Task: estimate the r2SCAN+rVV10 result for Mg9Sb2Te6 (001) [P-42m].
Answer: E_surf 0.49 J/m^2

Task: estimate the r2SCAN result for the (0001) surface of CaLa2SnO6 [R-3].
Answer: E_surf 1.23 J/m^2

Task: estimate the r2SCAN result for Zr3Pt2CuIn2Sb (112) [Cm] (remark: may be polar).
Answer: E_surf 1.81 J/m^2

Task: estimate the r2SCAN result for CuScTiSe2S2 (111) [P4122].
Answer: E_surf 0.64 J/m^2